DFT results

[r2SCAN+U] betaII-Li₂MnSiO₄: crystal density = 3.19 g cm⁻³, formation energy ΔE_cp relative to the most competing phases = -29 meV/atom